DFT results

formula & space group & system & functional & remark & result \\
\hline
indium monophosphide (InP) & F$\bar{4}$3m, #216 & Fe on In's site at the P core of the 90° Shockley partial, Burgers vector 1/6⟨112⟩, line along ⟨110⟩, glide plane (111), core structure: glide set, with the double-period reconstruction, one defect per 16.7 Å of line & dielectric-dependent r2SCAN hybrid on r2SCAN geometries & the same calculation in r2SCAN missed its lab check in Si; includes the potential of a charged line, which depends on the cell & defect–dislocation binding energy for q = -1, positive for attraction 0.55 eV \\
elemental silicon (Si) & Fd$\bar{3}$m, #227 & interstitial Be at the Lomer edge dislocation, Burgers vector 1/2⟨110⟩, line along ⟨110⟩, glide plane (001), core structure: 5/7 ring, one defect per 15.4 Å of line & r²SCAN & this method missed its lab check; may be much too strong, as the cell's other dislocations add to the shear; the clean core has a lower form, which was corrected for; the crystal between the cell's cores is strongly sheared & binding energy to the dislocation (positive = attractive) for a mid-gap Fermi level, charge state 0 at the core and +1 in the bulk 0.89 eV; defect–dislocation binding energy for q = +2, positive for attraction 0.61 eV; defect–dislocation binding energy for q = +1, positive for attraction 0.59 eV; defect–dislocation binding energy for q = 0, positive for attraction 1.05 eV \\
carborundum (SiC) & P6$_3$mc, #186 & N on Si's site at the C core of the basal 90° Shockley partial, 4H polytype, Burgers vector 1/3⟨1-100⟩, line along ⟨11-20⟩, glide plane (0001), core structure: glide set, with the double-period reconstruction, one defect per 12.3 Å of line & r²SCAN & this method missed its lab check in Si & binding energy to the dislocation (positive = attractive) for a mid-gap Fermi level, charge state 0 at the core and +1 in the bulk 1.88 eV; defect–dislocation binding energy for q = +1, positive for attraction 1.68 eV; defect–dislocation binding energy for q = 0, positive for attraction 1.91 eV; defect–dislocation binding energy for q = -1, positive for attraction 1.97 eV \\